Simulation summary

transition-state theory on RPBE with r2SCAN+rVV10's prefactor run on a single Si adatom on Pt(111) (remark: the same calculation in r2SCAN+rVV10 missed its lab check on barriers) finished: site-to-site jump frequency per path along the easiest direction at 25 °C = 1.5e+07 s⁻¹, site-to-site jump frequency per path along the easiest direction at 100 °C = 1.9e+08 s⁻¹, site-to-site jump frequency per path along the easiest direction at 250 °C = 3.6e+09 s⁻¹, site-to-site jump frequency per path along the easiest direction at 400 °C = 1.8e+10 s⁻¹